When Sn8GeSi (I-4) is calculated with DFT (PBEsol), the formation energy is 0.04 eV atom⁻¹. When AlAsO4 (aluminum arsenate) (Cmcm) is calculated with evGW0@r2SCAN, the calculated minimum direct energy gap is 6.456 eV.